compound, space group, method, width of the hyperbolic frequency range [eV], "mean ε2 over 800–2500 nm (interband only, no Drude term)"
La2Ru3Al, P63/mmc, DFT-r2SCAN, 0.00, 54
Pd5Cu2Au, Immm, DFT-r2SCAN, 0.00, 47
YPd3As2, P-3m1, DFT-r2SCAN, 0.00, 28
Zr3Ru2Ag, P4/mmm, DFT-r2SCAN, 0.00, 37
Fe2NiAl4, I4/mmm, DFT-r2SCAN, 0.00, 45
ZrAu4, I4/m, DFT-r2SCAN, 0.00, 29
NaEu2Se3, Immm, r²SCAN+rVV10, 0.00, 1.0
Ni6ZnB2, Immm, DFT-r2SCAN, 0.00, 58
Ca2CuZn3, Fmmm, DFT-r2SCAN, 0.00, 20
PtRhTe6, R-3, r²SCAN+rVV10, 0.00, 41
Ca2TaPt4Ga3, P-4m2, DFT-r2SCAN, 0.00, 35
In7Sn3Bi2, P2/m, DFT-r2SCAN, 0.00, 77
Ca2Pt3CuAl4, P-4m2, DFT-r2SCAN, 0.00, 50
Sc5ZrN4, C2/m, DFT-r2SCAN, 0.00, 25
Ag2ZnIn2, C2/c, DFT-r2SCAN, 0.00, 62
Y2TiPt3Al4, P-4m2, DFT-r2SCAN, 0.00, 37
Y3Ni4Ga2, C2/m, DFT-r2SCAN, 0.00, 38
Sc4CBr4Cl, C2/m, r²SCAN+rVV10, 0.44, 3.9
CaIr2Ga2, P4/nmm, DFT-r2SCAN, 0.00, 37
HfTaCAs, P63mc, DFT-r2SCAN, 0.00, 38
MgIrGe, P-62m, DFT-r2SCAN, 0.00, 19
Y6Ag2Zn, Immm, DFT-r2SCAN, 0.00, 37
SrMg6Ag2, P4/mmm, DFT-r2SCAN, 0.00, 38
La3B4, Immm, DFT-r2SCAN, 0.00, 21
Pd6BiSb2, P-62m, DFT-r2SCAN, 0.00, 27
Ca2NiCu3Ge4, P-4m2, DFT-r2SCAN, 0.00, 31
Y3Ni2Ag, P4/mmm, DFT-r2SCAN, 0.00, 19
Sr2Pd3In6, P-62m, DFT-r2SCAN, 0.00, 39
Au2AlSn, P21/m, DFT-r2SCAN, 0.00, 66
Hf6NbAl5, Cmmm, DFT-r2SCAN, 0.00, 44
Y2Fe2Al, P4/mbm, DFT-r2SCAN, 0.00, 36
platinum (Pt), I4/mmm, DFT-r2SCAN, 0.00, 35